Simulation summary

1. glassy InGaZnO4, O atom (bonded to 3 In at 2.05 to 2.12 Å), defect-free, quenched sample 1: r2SCAN (remark: such values missed their lab check; a learned potential made the glass) ¹⁷O quadrupole coupling C_Q (eQV_zz/h) 4.90 MHz, quadrupolar asymmetry 0.24